Simulation summary

cubic double perovskite ScBa$_{2}$TaO$_{6}$ (P4/mmm configuration, 100% heteroatomic pairs) was studied in SevenNet-0 (machine-learned potential), where its enthalpy of formation equals -3.24 eV per atom.
Mo2SSe2Te in P3m1 was studied in r²SCAN (remark: doubtful: it includes the strain energy of another functional's geometry), where its enthalpy of formation equals -0.65 eV per atom.
the hafnium niobium oxide HfNb$_{2}$O$_{6}$ in No. 164 was studied in MACE-MPA-0 (machine-learned potential), where its enthalpy of formation equals -2.84 eV per atom.
Within r²SCAN, the hafnium titanium tantalum nitride Hf$_{2}$Ti$_{3}$TaN$_{6}$ in No. 8 is found to have an enthalpy of formation of -1.77 eV per atom.
Within rSCAN, Ga$_{3}$PAs$_{2}$ in No. 156 (remark: doubtful: it includes the strain energy of another functional's geometry) is found to have an enthalpy of formation of -0.47 eV per atom.
ordered Ta$_{0.25}$Nb$_{0.75}$N in No. 187 was studied in PW91 (remark: doubtful: it includes the strain energy of another functional's geometry), where its enthalpy of formation equals -1.39 eV per atom.
Within GGA-PBEsol, the zirconium tantalum silicide ZrTaSi$_{4}$ in No. 38 is found to have an enthalpy of formation of -0.55 eV per atom.
Within GGA-PBEsol, pyrochlore Cd$_{2}$Ru$_{2}$O$_{7}$ (remark: doubtful) is found to have an enthalpy of formation of -1.07 eV per atom.
Within r²SCAN, ordered VS$_{0.5}$Se$_{1.5}$ in No. 156 (remark: doubtful: it includes the strain energy of another functional's geometry) is found to have an enthalpy of formation of -0.86 eV per atom.
Within MACE-MPA-0 (machine-learned potential), SrMn2As2 in P-3m1 is found to have an enthalpy of formation of -0.48 eV per atom.
the indium silver oxide In$_{3}$Ag$_{5}$O$_{4}$ in No. 12 was studied in MACE-MPA-0 (machine-learned potential), where its enthalpy of formation equals -0.33 eV per atom.
InBP$_{2}$ in No. 156 was studied in r²SCAN, where its enthalpy of formation equals 0.08 eV per atom.